Compound & Case & Method & Remark & Thermochemical threshold energy at 0 K [eV] \\
\hline
the gas-phase dissociative electron attachment e⁻ + SiH(OH)3 → Si(OH)3⁻ + H & - & CCSD(T)//ωB97X-D3(BJ) & not checked against measurements & 2.79 \\
dissociative electron ionisation of isolated Ir(OH)3 (products: Ir(OH)2, OH⁺, 2 e⁻) & - & ωB97M-V//ωB97X-D3(BJ) & not checked against measurements; a ground state's spin is unsure; spin-contaminated & 16.13 \\
gas-phase dissociative electron attachment e⁻ + Sn(OH)(acac) → Sn(OH)⁻ + acac & acac: acetylacetonato & B2GP-PLYP-D3(BJ)//ωB97X-D3(BJ) & not checked against measurements & 3.27 \\
the gas-phase dissociative electron attachment e⁻ + GeF4(PMe3) → GeF4⁻ + PMe3 & - & r2SCAN-D4//ωB97X-D3(BJ) & not checked against measurements & -0.57 \\
the gas-phase dissociative electron attachment e⁻ + GeClBr3 → GeBr3⁻ + Cl & - & r2SCAN-D4//ωB97X-D3(BJ) & not checked against measurements & -0.17 \\
process e⁻ + AlH2(PH3) → AlH2⁻ + PH3 (DEA, gas phase) & - & r2SCAN-D4//ωB97X-D3(BJ) & not checked against measurements & -0.23 \\
Cl⁻ loss from gaseous InCl3(py) upon electron attachment to leave InCl2(py) & py: pyridine & PBE0-D3(BJ)//ωB97X-D3(BJ) & not checked against measurements & 0.44 \\
the gas-phase dissociative electron attachment e⁻ + MeOH → CH2OH⁻ + H & parent molecule: methanol & B2GP-PLYP-D3(BJ)//ωB97X-D3(BJ) & not checked against measurements & 4.30 \\
reaction MoBr2(CO)2(g) + e⁻ → MoBr2(CO)⁺(g) + CO(g) + 2e⁻ & - & CCSD(T)//ωB97X-D3(BJ) & not checked against measurements & 9.79 \\
gas-phase dissociative ionization e⁻ + HNEt2 → CH3CHNHCH2CH3⁺ + H + 2 e⁻ & parent molecule: diethylamine & ωB97M-V//ωB97X-D3(BJ) & - & 9.02 \\
reaction Ti(NCO)4(g) + e⁻ → Ti(NCO)3(g) + NCO⁻(g) & - & ωB97M-V//ωB97X-D3(BJ) & not checked against measurements & 0.41 \\
reaction Co(SiCl3)(CO)4(g) + e⁻ → Co(CO)4⁺(g) + SiCl3(g) + 2e⁻ & - & PBE0-D3(BJ)//ωB97X-D3(BJ) & not checked against measurements; the double hybrid and the other functionals disagree; a ground state's spin is unsure & 9.86 \\
gas-phase DEA reaction SiHClI + e⁻ → SiHI + Cl⁻ & - & PBE0-D3(BJ)//ωB97X-D3(BJ) & not checked against measurements & -0.04 \\
gas-phase dissociative ionization e⁻ + Ti(OEt)2 → Ti(OEt)⁺ + OEt + 2 e⁻ & - & PBE0-D3(BJ)//ωB97X-D3(BJ) & not checked against measurements; a structure keeps a stray imaginary mode & 10.76 \\
H-loss channel giving HCNH⁻ in DEA to gaseous CH2=NH & parent molecule: methanimine & r2SCAN-D4//ωB97X-D3(BJ) & not checked against measurements & 3.67 \\
gas-phase ion-pair dissociation e⁻ + BHFCl → BFCl⁺ + H⁻ + e⁻ & - & PBE0-D3(BJ)//ωB97X-D3(BJ) & not checked against measurements & 11.73 \\